Formula & Space group & Method & Elastic stiffness C45 [GPa] & Elastic stiffness C46 [GPa] & Elastic stiffness C56 [GPa] \\
\hline
Ag$_2$BaGeSeS$_3$ & P1 & r2SCAN+rVV10 & 0.9 & 1.8 & -4.2 \\